Calculated properties

| Formula | Symmetry | Case | Functional | Remark | Result |
|---|---|---|---|---|---|
| ordered ZnS₀.₅Se₀.₅ | P4̄m2 | under biaxial strain of +1% in the (001) plane | GLLB-SC | - | hole conductivity effective mass (directional harmonic mean) 0.333 m₀ |
| O₉TeW₂ | Cm | - | DFT-LDA | doubtful | hole conductivity effective mass (directional harmonic mean) 1.705 m₀ |
| MoTe₂ (molybdenum ditelluride) | - | 2D sheet, isotropic in-plane strain of -1% | GGA-PBE | - | hole conductivity effective mass (directional harmonic mean) 0.701 m₀; strain-induced change in total energy 2.520 meV/atom; mean in-plane 2D stress (positive = tensile) -1.052 N/m |
| Ni₃Pd₃Rb₄S₈ | C2 | under biaxial strain of -1% in the (001) plane | GGA-PBE | doubtful | hole conductivity effective mass (directional harmonic mean) 3.371 m₀ |